Simulation summary

MoOCl₄(g) + CH₃C(O)OH(g) → MoO(CH₃C(O)O)Cl₃(g) + HCl(g) was studied in ωB97X-D3(BJ), where its interatomic distance R(Mo-O) of the newly created bond in the first product equals 2.02 angstrom, its BO_Mayer(Mo–O) of the new bond in product 1 equals 1.08, its charge on Mo in the first product from Hirshfeld population analysis equals 0.85 e, its length of the newly formed H–Cl bond in the second product equals 1.28 angstrom and its Mayer bond order (MBO) of the newly formed H–Cl bond in the second product equals 0.99.